Computed values

formula  symmetry  system  functional  remark  result
SnGe3Te4  Cm  +2.4% biaxial strain in the (001) plane, other dimensions held  SCAN  doubtful  directionally averaged hole effective mass (harmonic mean) 0.125 m_e
Sn<sub>2</sub>CdTlBa<sub>4</sub>  R-3m  -  DFT-LDA  -  mean atomic volume 34.9 Å³/atom